{"formula": "trigonal InAl2PAs2", "sg": "P3m1", "case": "-1.5% uniaxial strain along [1-100]", "xc": "PET-OMat-S (machine-learned potential)", "κ_l,avg (300 K) [W m-1 K-1]": 15.79, "κ_L perpendicular to c at 300 K [W m-1 K-1]": 18.91, "c-axis lattice thermal conductivity at 300 K [W m-1 K-1]": 9.533, "lattice thermal conductivity (κ_xx + κ_yy + κ_zz)/3 at 300 K with one isotope per element [W m-1 K-1]": 15.80}
{"formula": "wurtzite aluminum nitride", "sg": "P6_3mc", "case": "+1.2% biaxial strain in the (0001) plane", "xc": "PET-OMAD-S (machine-learned potential)", "κ_l,avg (300 K) [W m-1 K-1]": 243.1, "κ_L perpendicular to c at 300 K [W m-1 K-1]": 248.5, "c-axis lattice thermal conductivity at 300 K [W m-1 K-1]": 232.2, "lattice thermal conductivity (κ_xx + κ_yy + κ_zz)/3 at 300 K with one isotope per element [W m-1 K-1]": 243.3, "measured": "unstrained AlN (P63mc): thermal conductivity 170 W/(m K) (manufacturer's data), thermal conductivity 260 W/(m K) (ceramic, >99.8% purity); unstrained AlN (wurtzite, P63mc): thermal conductivity 2.85 W/(cm K) (300 K, highest measured value)"}
{"formula": "trigonal ScAlN2", "sg": "P3m1", "xc": "PET-OMAD-S (machine-learned potential)", "κ_l,avg (300 K) [W m-1 K-1]": 72.73, "κ_L perpendicular to c at 300 K [W m-1 K-1]": 76.98, "c-axis lattice thermal conductivity at 300 K [W m-1 K-1]": 64.23, "lattice thermal conductivity (κ_xx + κ_yy + κ_zz)/3 at 300 K with one isotope per element [W m-1 K-1]": 72.77}
{"formula": "delafossite copper gallium oxide", "case": "at 10 GPa", "xc": "PBEsol", "remark": "doubtful", "κ_l,avg (300 K) [W m-1 K-1]": 37.43, "c-axis lattice thermal conductivity at 300 K [W m-1 K-1]": 48.53, "lattice thermal conductivity (κ_xx + κ_yy + κ_zz)/3 at 300 K with one isotope per element [W m-1 K-1]": 38.16}
{"formula": "half-Heusler VFeSb", "case": "at 6 GPa", "xc": "PET-MAD-S 1.6 (machine-learned potential)", "κ_l,avg (300 K) [W m-1 K-1]": 23.24, "lattice thermal conductivity (κ_xx + κ_yy + κ_zz)/3 at 300 K with one isotope per element [W m-1 K-1]": 23.48, "measured": "VFeSb (half-Heusler, F-43m) at ambient pressure: thermal conductivity 13 W/(m K) (298 K)"}
{"formula": "tetragonal B3N2As", "sg": "I-4m2", "xc": "PET-MAD-S 1.6+D3(BJ) (machine-learned potential)", "κ_l,avg (300 K) [W m-1 K-1]": 58.52, "κ_L perpendicular to c at 300 K [W m-1 K-1]": 72.03, "lattice thermal conductivity (κ_xx + κ_yy + κ_zz)/3 at 300 K with one isotope per element [W m-1 K-1]": 60.71}
{"formula": "cubic lithium sulfide", "xc": "PET-OMat-S (machine-learned potential)", "κ_l,avg (300 K) [W m-1 K-1]": 11.45, "lattice thermal conductivity (κ_xx + κ_yy + κ_zz)/3 at 300 K with one isotope per element [W m-1 K-1]": 11.92}
{"formula": "tetragonal NaMgAs", "sg": "P4/nmm", "xc": "PET-OMat-S (machine-learned potential)", "κ_l,avg (300 K) [W m-1 K-1]": 1.863, "κ_L perpendicular to c at 300 K [W m-1 K-1]": 2.203, "c-axis lattice thermal conductivity at 300 K [W m-1 K-1]": 1.183, "lattice thermal conductivity (κ_xx + κ_yy + κ_zz)/3 at 300 K with one isotope per element [W m-1 K-1]": 1.895}